First-principles data

| formula | system | functional | remark | bulk-referenced electron affinity (average of the two surfaces) [eV] |
|---|---|---|---|---|
| vacuum-separated HfO2 (010) slab containing 6 cation planes and constructed from the antipolar orthorhombic structure (space group Pbca) | indices based on a 10.0 × 5.2 × 5.0 Å unit cell, bare surfaces | one-shot HSE06 on r2SCAN+rVV10 orbitals and geometries | not checked against measurements; the k-mesh can miss a band edge | 3.87 |
| vacuum-separated ZrO2 (111) slab containing 2 cation layers and constructed from the monoclinic structure (space group P21/c) | clean surface | one-shot HSE06 on r2SCAN+rVV10 orbitals and geometries | not checked against measurements; the k-mesh can miss a band edge | 2.62 |
| freestanding (001)-oriented tetragonal Hf0.5Zr0.5O2 (P42/nmc) thin film with a thickness of 6 cation layers | Miller indices referred to a 3.6 × 3.6 × 5.2 Å cell, alternating Hf and Zr planes, 2 HCl adsorbed per 26 Å² cell on each surface | one-shot HSE06 on r2SCAN+rVV10 orbitals and geometries | not checked against measurements; sensitive to the arrangement of H; the k-mesh can miss a band edge | 3.90 |